- SrRh2SiAs (space group I4mm): DFT (PBEsol) lowest optical phonon at the zone centre (negative if imaginary) 130.8 cm⁻¹